Calculated properties

[PBEsol+SOC] trigonal In3GdYb2 (space group P-3m1) (remark: doubtful: the cell and its end members may not have kept one structure): energy of mixing from YbIn and GdIn in the Pm-3m structure = 2.731 meV/atom